Calculations on the reaction TiCpCl3* + SiH3* → TiCpCl2* + SiH3Cl* on Si/Ti-terminated C54-TiSi2(131) (axes a < b < c) with RPBE//rev-vdW-DF2 (remark: a much lower path may exist) yield an activation energy Ea (reference: reactants adsorbed separately) of 1.80 eV.
With r2SCAN ΔSCF on r2SCAN+rVV10 geometries, we obtain for a Si atom (bonded to 3 H and N; one of 3 alike) of intact adsorbed trisilylamine on a-HfO₂ (6.7 F/nm²) (at a coverage of 0.84/nm²) (remark: its lab check passed, but had no case like this; one small patch, and a learned potential made the glass; the surface is metastable, as it has a lower form) a BE(Si 2p3/2) relative to E_vac of the surface prior to adsorption (single-line experimental calibration) of 107.43 eV.
With r2SCAN+rVV10, we obtain for OH on the bare NiO(100) surface (0.73 intact molecules per nm²) (remark: not checked against measurements; the gap nearly closes, so it's sensitive to the cell and method; no Hubbard U) an adsorption energy, defined as E(adsorbate/surface) − E(surface) − E(free adsorbate) of -1.90 eV.
With HSE06, we obtain for yttrium at the lanthanum position (Y_La) in A-type lanthana (charge -1, spin 1/2, about Cs symmetry, nucleus: La with 7 O at 2.31 to 2.76 Å, 3.95 Å from the atom with the most spin, mean of 2 alike) (remark: the defect's images may have set the spin's place) an atomic spin population (Voronoi partitioning) of 0.006 electrons, an integrated d spin density inside the atomic PAW sphere of 0.003 electrons and a f-electron spin density integrated over the atomic PAW sphere of 0.002 electrons.
Calculations on gaseous AlMe2(NHtBu) (name: (tert-butylamido)dimethylaluminium) with binary-encounter-Bethe (BEB) theory on G0W0 levels//ωB97X-D3(BJ) (remark: this method missed its lab check) yield a maximum total EI cross section of 24.2 Å².
With r2SCAN on HSE06 geometries, we obtain for selenium at the oxygen position (Se_O) in monoclinic zirconium dioxide (P2₁/c) (charge +3, spin 1/2, on the O site with 3 Zr at a mean 2.09 Å, about C1 symmetry, nucleus: O with 3 Zr at 2.07 to 2.18 Å, 2.49 Å from the atom with the most spin) (remark: this charge is never the stable one) an e²qQ/h for ¹⁷O of -1.70 MHz and an atomic spin population (Voronoi partitioning) of 0.136 electrons.
With r2SCAN, we obtain for interstitial O in HfZrO4 (Pc) (polar orthorhombic phase, Hf and Zr in alternate (001) planes, charge -2, C1 symmetry, local vibrational mode: the only one) (remark: its lab check passed, but had no case like this; may lie within the host's longitudinal optical band) a harmonic wavenumber ν̃ of 806 cm-1 and a harmonic LVM frequency with the defect's ¹⁶O replaced by ¹⁸O of 802 cm-1.
Calculations on Ti substituting for Sc at the coincidence interface of Al3Sc(111) with Ti-terminated TiN(111) (0.87 nm² of interface per solute atom, surface cell ratio 1:4, relative rotation 0°, residual TiN strain -3.4% / -3.4%) with PBEsol (remark: not checked against measurements; an idealized interface, with no sites tried inside the TiN) yield a segregation energy at the most stable site, relative to a substitutional site in bulk Al₃Sc (negative = favorable segregation) of -0.28 eV.
With r2SCAN, we obtain for the substitutional-interstitial Co-O pair (Co on the Cu site) in Cu (copper) (Fm-3m) (cell with 108 lattice sites, defect–defect distance 1.91 Å, 4 bridging host atoms, O 5-fold coordinated to Cu) (remark: not checked against measurements; a lower filling of the d orbitals may be missing) a binding energy (positive for attraction) of 0.199 eV.
With r2SCAN, we obtain for In migration by the vacancy mechanism in TiB2 (P6/mmm) (on Ti's site, paired with a vacancy of Ti) (remark: not checked against measurements; activation energies built on it missed their lab check) an Em in the (001) plane of 5.69 eV, an upper limit on the migration energy for diffusion in all three dimensions of 8.79 eV and an energy of the highest solute–vacancy exchange transition state above the lowest-energy solute–vacancy pair of 1.22 eV.
With LAK on r2SCAN geometries, we obtain for cubic SrTiO3 (Pm-3m) with W on 3.7% of the Ti sites (6.2×10²⁰ cm⁻³) (periodic array of neutral dopants, at the undoped r2SCAN lattice, no spin-orbit coupling) (remark: not checked against measurements; the mass is rough, as the band is strongly mixed) a zone-folding-corrected Fermi velocity ratio vF(doped)/vF(undoped band) of 1.03.
Calculations on the gas-phase abstraction Co(tmeda)Cl2 + OH → Co(CH3N(CH2)CH2CH2N(CH3)CH3)Cl2 + H2O (tmeda: tetramethylethylenediamine) with PW6B95-D3(BJ)//ωB97X-D3(BJ) (remark: the same calculation in ωB97M-V missed its lab check on activation energies; spin-contaminated; a far lower saddle may exist) yield an activation enthalpy at 298 K relative to the separated reactants on the triplet surface of -56.3 kJ/mol.
With r2SCAN+rVV10 with HSE06 band edges, we obtain for nitrogen at the arsenic position (N_As) in ordered AlSb₀.₇₅As₀.₂₅ (P-43m) (atomically ordered alloy, each species in equilibrium with its pure elemental phase) (remark: not checked against measurements) a formation energy (EF = Eg/2) of 0.77 eV and a ground-state defect charge for EF − EV = Eg/2 of 0.00 e.
Calculations on the boron interstitial (Bᵢ) in alpha-quartz silicon dioxide (P3₂21) (μ_tot(q = +2) = 1 μB, μ_tot(q = +1) = 0 μB, q = +1 in a metastable atomic configuration) with DD-r2SCAN (remark: one charge is never the lowest (negative U)) yield a charge-state transition level (+2/+1) referenced to the VBM of 5.61 eV and a charge-state transition level (+2/+1) under the CBM of 4.97 eV.
With DD-PBE0 on HSE06 geometries, we obtain for molybdenum at the silicon position (Mo_Si) in 4H-silicon carbide (P6₃mc) (4H polytype, charge +1, spin 1/2, on the quasi-cubic site of Si, about Cs symmetry, nucleus: Mo with 4 C at 1.97 to 2.01 Å, part of the defect and with the most spin) (remark: transition-metal guests' couplings missed their lab check; the orbital term is left out, and may be large) an A_iso(⁹⁵Mo) of 53.9 MHz and an anisotropic ⁹⁵Mo hyperfine constant b (A∥ = a + 2b) of 25.9 MHz.
With HSE06, we obtain for a Ge vacancy near the interface of SiO2 on Ge(001) (4.9 Å into the Ge from interface 1, at a site bonded to 4 Ge) (remark: one site in one model) a total spin magnetization in charge state +1 of 1 Bohr magnetons, a d(Ge–Ge), shortest across the vacancy in the +1 charge state of 3.07 Å and a Hirshfeld spin on the main spin-bearing atom, Ge, q = +1 of 0.37 Bohr magnetons.
Calculations on a Zn atom (bonded to 3 O; to 4 O without the defect; 1.65 Å from the defect) at an O vacancy (charge 0; the missing O was bonded to 1 Ga and 2 Zn; nearest metals Zn at 1.6 Å, Zn at 1.6 Å, Ga at 1.6 Å, Zn at 3.2 Å and Zn at 3.4 Å) in amorphous GaZnO_x (Ga/Zn = 1/5) with r2SCAN (remark: such values missed their lab check; a learned potential made the glass) yield a C_Q(⁶⁷Zn) of 39.1 MHz and a ηQ of 0.30.
Calculations on C-doped 2H-MoTe₂ (P63/mmc) with 2.08% of Te sites substituted (5.4×10²⁰ cm⁻³) (neutral dopants periodically arranged in the layered bulk, cell fixed to the undoped r2SCAN+rVV10 one, spin-orbit interaction omitted) with TASK on r2SCAN+rVV10 geometries (remark: not checked against measurements; one dopant per cell can't show mixed charge states) yield a number of free carriers per dopant atom in the host bands of 0.00.
With PBEsol on r2SCAN geometries, we obtain for an extra Hf atom in amorphous Ti47N33O20 (relaxed from the largest voids, mean over sites) (remark: the same calculation in r2SCAN missed its lab check; a learned potential made the glass; single hops understate the barrier to diffusion) a lowest single-hop migration barrier of 1.64 eV and a solution energy at the easiest hop's saddle against bulk Hf of 0.61 eV.
With r2SCAN, we obtain for a Ga atom (bonded to 5 O; 3.58 Å from the defect) at an O vacancy with one H 2.6 Å away (charge -1; as H on metal; the missing O was bonded to 1 In and 2 Ga; the metals nearest to the vacant site are Ga at 1.4 Å, In at 1.9 Å, Ga at 2.1 Å, Zn at 3.1 Å and Ga at 3.4 Å) in amorphous oxide with a metal composition of In:Ga:Zn = 1:4:1 (remark: such values missed their lab check; a learned potential made the glass; metals trap two of the electrons, and in HSE06 such forms are almost never as stable as charge +1) a ⁷¹Ga NMR quadrupolar coupling parameter C_Q of -27.2 MHz and a ηQ of 0.68.
With HSE06-D3(BJ) on r2SCAN+rVV10 geometries, we obtain for an antiparallel bilayer of CdI₂-type ZnBr₂ on GaSe in AbbA AcB stacking (stacking listed bottom to top, anions in uppercase, layers strained to a common in-plane lattice constant) (remark: not checked against measurements; sensitive to the layer spacing, which this method didn't relax) a relative energy ΔE referenced to AbbA BaC stacking of 80.40 meV per unit cell.
With DD-PBE0 on HSE06 geometries, we obtain for the zinc interstitial (Znᵢ) in zinc-blende Si₀.₅Ge₀.₅ (an ordered alloy, charge +1, spin 1/2, about Td symmetry, nucleus: Ge with 4 Si at 2.40 to 2.41 Å, 4.9 Å from the atom with the most spin, mean of 4 alike) an atomic spin population (Voronoi partitioning) of 0.038 electrons.
Calculations on a Zn atom (bonded to 4 O; 3.31 Å from the defect) at an O vacancy holding two H (charge 0; as two H on metals; the missing O was bonded to 1 Ga and 3 Zn; nearest metals Ga at 1.7 Å, Zn at 2.2 Å, Zn at 2.4 Å, Zn at 2.5 Å and Zn at 3.3 Å) in amorphous GaZnO_x (Ga/Zn = 1/2) with HSE06 on r2SCAN geometries (remark: such values missed their lab check; a learned potential made the glass; includes a lasting rearrangement of the glass) yield a C_Q(⁶⁷Zn) of -13.7 MHz.
Calculations on vacancy-mediated palladium diffusion in RuSi (ruthenium monosilicide) (Pm-3m) (occupying the Si lattice site, associated with a missing Si atom) with r2SCAN yield a Q_Bader(Pd), lowest-energy state of -0.23 e, a magnetic moment of the palladium atom in the minimum-energy configuration of 0 Bohr magnetons, a relaxation volume Ω_rel of the lowest-energy state of -2.1 Å3, a shortest Pd-Ru distance in the lowest-energy state of 2.59 Å and a shortest Pd-Si distance in the lowest-energy state of 2.87 Å.
Calculations on the gas-phase reaction of RuCl₂(CO)₂ with N₂H₄ giving the oxidative-addition product Ru(NH₂)₂Cl₂(CO)₂ with ωB97X-D3(BJ) yield an interatomic distance across the former N–N bond in the product of 3.07 Å, a N–N Mayer bond order in the product (cleaved bond) of 0.17, an equilibrium Ru-N distance of the shorter new bond in the product of 1.85 Å, a Mayer bond order of the shorter newly formed Ru-N bond in the product of 1.23, a longer new Ru-N bond length in the product of 1.87 Å and a Mayer bond index of the longer new Ru–N bond in the product of 1.18.
With PBE0-D3(BJ)//ωB97X-D3(BJ), we obtain for the gas-phase dissociation CoCl2(thf) → CoCl2 + THF (thf: tetrahydrofuran) (remark: not checked against measurements) a D_0 of 0.99 eV.
Calculations on Al on Si's site next to Mg on Si's site in β-Si3N4 (P63/m) (charge 0, spin 1/2, about C1 symmetry, nucleus: Al with 4 N at 1.79 to 1.96 Å, part of the defect, 4.65 Å from the atom with the most spin) with DD-PBE0 on HSE06 geometries yield a ²⁷Al nuclear quadrupole coupling constant (NQCC) of 10.6 MHz and an atomic spin population (Voronoi partitioning) of 0.000 electrons.
Calculations on the aqueous cleavage of the Sc-N bond of ScCl2(H2O)-NHSc(OH)2(H2O) (a cluster model of ScN) by water (3 further explicit waters, in pure water, hydrolysis) with ωB97M-V/C-PCM//B3LYP-D4 (remark: this method missed its lab check; the metal has fewer neighbors than in many solids, so may react far more easily than its film; the metal may hold too few waters; ωB97M-V's barriers on metals are below measured ones; forms with a further bridge, which can be much lower, were left out) yield a Gibbs free energy of activation ΔG‡ at 25 °C for the greatest climb from the reactants or any previously reached minimum of 73.2 kJ/mol and a log10 of the per-bond transition state theory rate in s⁻¹ at 25 °C in pure H2O of 0.0.
With RPBE, we obtain for the carbon-vacancy pair (Cᵢ–V_Ru) in Ru₂Si (Pnma) (vacancy on the 4c Ru site whose nearest neighbor is Si at 2.44 Å, in a hole beside the vacant site) (remark: not checked against measurements; only metastable, as the same atoms are lower as a pair) a formation energy relative to the most stable C site in the extreme Ru-rich limit, where a native defect has zero formation energy of 1.29 eV, a formation energy relative to the most stable C site in the extreme Si-rich limit, where a native defect has zero formation energy of 0.64 eV and an E_f − E_f,min for C sites at mid-range chemical potentials of 0.97 eV.
Calculations on AlAs (F-43m) with Cd on 1.56% of the Al sites (3.4×10²⁰ cm⁻³) (periodic array of neutral dopants, at the undoped r2SCAN lattice, no spin-orbit coupling) with LAK on r2SCAN geometries (remark: not checked against measurements; its carriers are neither clearly free nor bound) yield a band velocity relative to the undoped band's, corrected for the dopant array's band folding, valence band, at the level one hole per dopant would reach of 0.79, a spectral weight kept by the valence band after unfolding, at the nominal EF for one hole per dopant of 58 %, a Cd share of the valence band at the Fermi level for one hole per dopant of 7.0 % and a fraction of undoped valence-band states on the atom that the dopant replaces, at EF for one hole per dopant of 0.3 %.
Calculations on the gas-phase protolysis Sc(Me-amd)Cp2 + HCOOH → Sc(Me-amd)(HCOO)Cp + CpH (Me-amd: N,N'-dimethylacetamidinate) with ωB97M-V//ωB97X-D3(BJ) (remark: this method missed its lab check on activation energies) yield a singlet TS enthalpy relative to isolated reactants (T = 298 K) of 23.9 kJ/mol.
With LDA, we obtain for layered hexagonal (held flat) GaN with Be on 12.5% of the cation sites and Ge on 12.5% of the cation sites (stress-free, one quasi-random Ga36Be6Ge6N48 cell) (remark: the same calculation in HSE06 missed its lab check) a calculated bandgap (counting any defect levels) of 1.1 eV.